Computed values

Li4Ra3P4 (Immm) | r²SCAN | calculated minimum vertical gap between the valence and conduction bands: 0.66 eV | calculated fundamental gap including spin–orbit effects: 0.66 eV
tetragonal perovskite CaMnO3 | r2SCAN+U | mean Bader charge on calcium atoms: 1.61 e | mean Bader charge on manganese atoms: 2.03 e | mean Bader charge on oxygen atoms: -1.21 e
Sc2Ni4Pd2B (#123) | r²SCAN | density of states at the Fermi energy: 0.54 per eV per atom
SrAg2Br4 (#12) | r2SCAN+rVV10 | electron effective mass along b: 0.27 m_0 | electron effective mass along [001]: 0.35 m_0 | electron effective mass perpendicular to the bc plane: 0.55 m_0